Gd-doped wurtzite AlN with Gd on 16.7% of cation sites, (0001) thin film, +3% epitaxial strain, one Al40Gd8N48 SQS supercell, lowest unconstrained path found for ferroelectric switching of 48 f.u. by r2SCAN+rVV10 (remark: 4f levels left out) => volume per cation site (at the transition state) 24.07 Å³, c/a ratio (at the transition state) 1.513, calculated band gap (at the transition state) 3.10 eV